Within rVV10, Hf3S2SeTe3 in R3 (-3% biaxial strain in the (0001) plane) is found to have a density of states N(E) averaged over approximately E_F ± 0.2 eV of 0.311 states/eV per atom, an energy difference ΔE with respect to the unstrained lattice of 17.57 meV atom⁻¹ and an average in-plane normal stress (+ tensile, − compressive) of -3.509 GPa.

Within r2SCAN, NbTa2CN2 in Pm is found to have an electron-phonon coupling constant λ of 0.357 and a mean free path of electrons at room temperature of 8.255 nm.

Ga4B2PSb5 in P3m1 was studied in MACE-MPA-0 (machine-learned potential), where its V/N equals 24.1 Å3/atom.

Within HSE06, AlInBAs3 in Pmn21 is found to have a calculated minimum direct band gap of 1.026 eV and a direction-averaged hole mass m_h (harmonic mean) of 0.177 m0.

ZnNi2Sc3 in P4/mmm (+1.2% biaxial strain in the (100) plane) was studied in PBEsol, where its calculated bandgap energy equals 0.00 eV.

PdCs2H6 in Fm-3m was studied in PET-OMAD-S (machine-learned potential), where its lowest optical-branch frequency at the BZ center (negative for an imaginary mode) equals 57.79 cm⁻¹.

Within TM, GaAlPBi in Pmm2 is found to have a V/N of 25.2 Å3/atom.

Measurements on TiAl (P4/mmm) find a density of 3.91 g/cm³. Within r2SCAN, TiAl in Cmme is found to have a ρ of 3.802 g/cm3, an average nearest-neighbor distance ⟨d_NN⟩ of 2.831 Å, a lattice constant a of 4.002 Å, a unit cell dimension b of 4.005 Å, a c-axis lattice parameter of 8.157 Å and a mean bond length between the Al site and its 12 nearest neighbours of 2.835 Å.

Al7P4As2Sb in R3m was studied in PET-OMat-S (machine-learned potential), where its lowest optical-branch frequency at the BZ center (negative for an imaginary mode) equals 41.34 cm⁻¹, its mean phonon thermal conductivity κ_ph at a temperature of 300 K equals 25.12 W/(m·K), its lattice thermal conductivity perpendicular to the c axis at room temperature equals 31.84 W/(m·K), its κ_L along the c axis at room temperature equals 11.67 W/(m·K) and its Tr(κ_L)/3 at room temperature with zero isotopic mass variance equals 25.22 W/(m·K).

InPd2F8 in C2/m (-1% uniaxial strain along [010]) was studied in r2SCAN (remark: without LO-TO splitting), where its highest phonon wavenumber at q = 0 (without LO–TO splitting) equals 603 cm⁻¹.

Within PBEsol, AuPtTi in P4/nmm is found to have a density of states N(E) averaged over approximately E_F ± 0.2 eV of 0.421 states/eV per atom, an intraband plasma frequency ω_p (isotropic average) of 3.798 eV, a bare in-plane plasma frequency ω_p,ab of 4.182 eV, a Drude plasma energy ħω_p along the c axis of 2.880 eV, a ρ_0λ averaged over transport directions of 16.24 10⁻¹⁶ Ω m² and a basal-plane resistivity scaling figure of merit (ρ_0λ) of 13.98 10⁻¹⁶ Ω m².

GaIn3N3Sb in Pmm2 was studied in MACE-MPA-0 (machine-learned potential), where its lowest optical-branch frequency at the BZ center (negative for an imaginary mode) equals 53.23 cm⁻¹.

Within HSEsol, Sr2AgAuCu2Si4 in C222 is found to have a density of states N(E) averaged over approximately E_F ± 0.2 eV of 0.251 states/eV per atom.

Within HSE06, CuCrSe4 in P2/m (on the lattice of CrAuSe4) is found to have a calculated bandgap energy of 0.26 eV.

Within r2SCAN, FePdRhGe in F-43m is found to have a lowest optical-branch frequency at the BZ center (negative for an imaginary mode) of 73.66 cm⁻¹.

ZnCsAs in P63/mmc was studied in PET-OMAD-S (machine-learned potential), where its bulk modulus K equals 32 GPa.

WMgN2 in P63mc was studied in PET-OMat-S (machine-learned potential), where its formation enthalpy equals -0.63 eV atom⁻¹.

TiMgTeO6 in P312 was studied in mBEEF (remark: doubtful), where its direction-averaged hole mass m_h (harmonic mean) equals 2.812 m0.

Within AM05, lithium cesium sulfate (CsLiSO4) in F-43m is found to have a conduction-band effective mass of 0.59 m0.

nickel germanide (NiGe) in P4/nmm (-4.5% biaxial strain in the (110) plane, other dimensions held) was studied in HISS, where its calculated bandgap energy equals 0.00 eV.

Cu3CsSe2 in P-3m1 was studied in HSE06, where its calculated minimum direct band gap equals 2.620 eV.

Ba2Mg2Al in C2/m was studied in LDA, where its V/N equals 32.4 Å3/atom.

ZnPd3Ag2 in P4/mmm was studied in HSE06, where its formation enthalpy equals -0.36 eV atom⁻¹.

Within HISS, ordered In0.5Al0.25Ga0.25Te in I-42m is found to have a lowest optical-branch frequency at the BZ center (negative for an imaginary mode) of -31.48 cm⁻¹.

Within PBEsol, ZnBeS2 in P3m1 is found to have a c13 of 46.14 GPa, a c33 of 192.7 GPa, a c44 of 38.02 GPa, a ν (Hill average) of 0.279, a longitudinal acoustic velocity (polycrystalline average) of 6.487 km/s and an aggregate shear-wave velocity V_S of 3.591 km/s.

ordered Al0.75In0.25P0.25As0.75 in Cm was studied in AM05, where its density of states N(E) averaged over approximately E_F ± 0.4 eV equals 0.400 states/eV per atom.

Within BLYP, CuNiIrBa in R3m is found to have a density of states N(E) averaged over approximately E_F ± 0.2 eV of 0.751 states/eV per atom and a Fermi-surface average of v_F of 2.304 10⁵ m/s.

Within PBEsol, Sc3InN4 in I4/mmm is found to have a V/N of 11.6 Å3/atom.

MgCaRb2F6 in Fm-3m was studied in SevenNet-0+D3(BJ) (machine-learned potential), where its Voigt–Reuss–Hill shear modulus equals 34.18 GPa, its Young's modulus E in the Hill approximation equals 85.65 GPa, its c11 equals 114.4 GPa, its c12 equals 29.40 GPa, its c44 equals 29.54 GPa and its ν (Hill average) equals 0.253.

Ga3NPSb in P3m1 (at 2 GPa) was studied in r2SCAN, where its lattice constant a equals 3.751 Å, its c-axis lattice parameter equals 9.498 Å, its ρ equals 5.393 g/cm3, its average nearest-neighbor distance ⟨d_NN⟩ equals 2.201 Å, its minimum first-shell distance around Ga equals 1.942 Å and its longest Ga–neighbour distance in the first coordination sphere equals 2.519 Å.

CdNaKS2 in I-4m2 was studied in HSE06, where its calculated minimum direct band gap equals 2.448 eV and its direction-averaged hole mass m_h (harmonic mean) equals 0.868 m0.

W2AuPd3 in Pmm2 (+2.4% uniaxial strain along [001], other dimensions held) was studied in PBEsol (remark: without LO-TO splitting), where its highest phonon wavenumber at q = 0 (without LO–TO splitting) equals 206 cm⁻¹.